DFT results

At the DFT-HSE06 level, Mn replacing In in bixbyite indium oxide (charge +1, spin 3/2, on the In site with 6 O at a mean 2.18 Å, about S6 symmetry, nucleus: In with 6 O at 2.11 to 2.22 Å, 3.82 Å from the atom with the most spin, mean of 6 alike) (remark: the isotropic part lacks core polarization) shows an A$_{iso}$(¹¹⁵In) of 12.2 MHz and an anisotropic ¹¹⁵In hyperfine interaction constant b (A∥ = a + 2b) of 0.45 MHz. At the transition-state theory on r2SCAN+rVV10 level, the reaction [C6H6N]* + MoOCl4 → Cl* + [C6H6N]MoOCl3 at a full inhibitor layer of aniline (bound by aniline + OH* → C6H6N* + H2O; 4.5 per nm²), less one molecule per cell, on amorphous Al$_{2}$O$_{3}$ surface bearing 7.2 OH groups per nm² (supercell area 1.11 nm², p$_{gas}$ = 10 Pa) (remark: not checked against measurements; from a constrained structure, not a true saddle; one patch of a glass that a learned potential made; the slab has a lower form; with estimated vibrations) shows a log10 of the net rate per site in s⁻¹ at 250 °C, ignoring competing reactions of 3.8, a log10 of the net rate per site in s⁻¹ at 400 °C, ignoring competing reactions of 3.1 and a log10 of the net rate per site in s⁻¹ at 550 °C, ignoring competing reactions of 2.5. According to HSE06 (partly with r2SCAN force constants) + T-matrix and Boltzmann transport, Mo at an interstitial site in w-aluminum nitride (isotropic average, with 1e20 neutral defects per cm³) (remark: the same calculation in r2SCAN missed its lab check; from a small supercell, whose images affect the defect strongly) has a phonon thermal conductivity at 300 K with mean free paths limited to 20 nm by boundary scattering of 24.3 W m⁻¹ K⁻¹, a phonon thermal conductivity at 300 K with mean free paths limited to 100 nm by boundary scattering of 45.6 W m⁻¹ K⁻¹ and a phonon thermal conductivity at 300 K with mean free paths limited to 1000 nm by boundary scattering of 74.2 W m⁻¹ K⁻¹. According to r2SCAN-D4//PBE0-D3(BJ), the gas-phase reaction BiH3 + H2O → BiH2(OH) + H2 (remark: not checked against measurements; the barrier from the reactants' complex may be much higher) has a one-step barrier height in enthalpy at 298 K with respect to the free reactants of 134.2 kJ/mol.